Calculated properties

At the r2SCAN+rVV10 level, CaTiSe3 (Pm-3m, No. 221) shows a density of states N(E) averaged over approximately E_F ± 0.2 eV of 0.349 states/eV per atom. At the MACE-MPA-0 (machine-learned potential) level, CrRuP (Pnma, No. 62) (remark: doubtful: it relaxed to a cell whose proportions differ from the given one's by over 8%) shows a V/N of 12.7 A^3/atom.